First-principles data

| crystal | case | method | remark | site-averaged tantalum effective coordination number | mean distance from Ta to its bonded neighbours [Å] | average Bader charge on the tantalum atoms [e] | mean cation CN of N | mean distance from N to its bonded neighbours [Å] | average Bader charge on the nitrogen atoms [e] |
|---|---|---|---|---|---|---|---|---|---|
| substrate-free TiO₂ film (tetragonal rutile, P42/mnm) with (110) orientation and 6 layers of cations | (2×1) surface supercell, unpassivated, 1 Ta_Ti + 1 N_O per 38 Å², dopants in the subsurface (second) cation layer | r2SCAN+rVV10 | not checked against measurements | 5.6 | 1.976 | 2.88 | 3 | 1.910 | -1.41 |